Simulation summary

r2SCAN+D3(BJ) run on tetragonal Ba2GaO3Br (P4/nmm, No. 129), keeping the Ba2InO3Br lattice finished: lowest optical phonon at the zone centre (negative if imaginary) = -174.4 cm⁻¹, mean electronic relative permittivity = 4.149, long-wavelength refractive index (mean over directions) = 2.037, birefringence (extraordinary less ordinary index) = -0.092